First-principles data

Task: estimate the LDA result for LiCu2P2 (space group I4/mmm, #139) (+2.4% strain along [001], no Poisson relaxation).
Answer: DOS near EF (about ±0.2 eV) 0.183 states/eV per atom, strain energy per atom 5.907 meV per atom and applied uniaxial stress (σ > 0 for tension) 5.480 GPa

Task: estimate the LDA result for ZrV2SSe5 (space group P3m1, #156).
Answer: DOS near EF (about ±0.2 eV) 0.551 states/eV per atom, spin polarization near EF 7.35 % and maximum spin magnetic moment on a single atom 0.740 μB

Q: What does r2SCAN give for Sn2CSi (space group P3m1, #156) (under uniaxial strain of +2.4% in the [0001] direction)?
A: The DOS near EF (about ±0.2 eV) is 0.163 states/eV per atom and the mean magnitude of the group velocity on the Fermi surface is 3.785 10⁵ m/s.

Task: estimate the PBEsol result for a sheet of TiSSe (+2.4% biaxial strain in its plane).
Answer: DOS near EF (about ±0.2 eV) 0.164 states/eV per atom

Task: estimate the PBE result for rock-salt LaSb (space group Fm-3m) (-1% biaxial strain in the (001) plane) (remark: doubtful).
Answer: DOS near EF (about ±0.2 eV) 0.139 states/eV per atom

Task: estimate the PBE result for Sr2MnCoO6 (space group P4/mmm, #123) (ε_biax = -0.5% in the (110) plane).
Answer: DOS near EF (about ±0.2 eV) 0.587 states/eV per atom, spin polarization near EF 6.98 %, maximum spin magnetic moment on a single atom 2.319 μB, strain energy per atom 0.508 meV per atom and ⟨σ∥⟩ (tension positive) -1.516 GPa

Task: estimate the PW91 result for hafnium monosilicide (space group Cmmm, #65).
Answer: DOS near EF (about ±0.2 eV) 0.472 states/eV per atom and mean magnitude of the group velocity on the Fermi surface 5.062 10⁵ m/s

Q: What does PBEsol give for α-manganese monotelluride (space group P63/mmc, #194) (+1% strain along [1-100], no Poisson relaxation) (remark: doubtful)?
A: The DOS near EF (about ±0.2 eV) is 0.183 states/eV per atom.

Task: estimate the MS2 result for Pt4SiGe3 (space group Pm, #6).
Answer: DOS near EF (about ±0.2 eV) 0.236 states/eV per atom

Q: What does SCAN give for HfTa3Si4 (space group Pmm2)?
A: The DOS near EF (about ±0.2 eV) is 0.400 states/eV per atom.

Q: What does PBEsol give for V3Mn3Sn2 (space group Pm, #6)?
A: The DOS near EF (about ±0.2 eV) is 0.800 states/eV per atom, the spin polarization near EF is 6.74 % and the maximum spin magnetic moment on a single atom is 1.643 μB.

Task: estimate the LDA result for D022 titanium trialuminide (space group I4/mmm, #139).
Answer: DOS near EF (about ±0.2 eV) 0.422 states/eV per atom and mean magnitude of the group velocity on the Fermi surface 4.675 10⁵ m/s